monoclinic zirconia (P21/c), complex of Ge replacing Zr and Mg replacing Zr (Ge_Zr–Mg_Zr), charge -1, spin 1/2, about C1 symmetry, nucleus: Zr with 7 O at 2.04 to 2.29 Å, 6.69 Å from the atom with the most spin / DD-PBE0 on HSE06 geometries (remark: this charge is never the stable one; the isotropic part lacks core polarization) / axial hyperfine parameter b of ⁹¹Zr (defined by A∥ = a + 2b) -0.24 MHz